Calculated properties

- NiPtF6 (space group R-3): r²SCAN+U percent change in lattice parameter a per 1% change in volume 0.48, relative change in cell parameter c (%) for a relative volume change of 1% 0.04